Simulation summary

O3-type potassium chromite; DFT-r2SCAN; shear modulus G 80 GPa; Young's modulus 199 GPa
AsBiCoO5 in P-1; r2SCAN+rVV10; shear modulus G 34 GPa; Young's modulus 88 GPa
AsC2Sc4 in Cmcm; DFT-r2SCAN; shear modulus G 82 GPa; Young's modulus 200 GPa
Al3Hf4 in P6/mmm; DFT-r2SCAN; shear modulus G 98 GPa; Young's modulus 233 GPa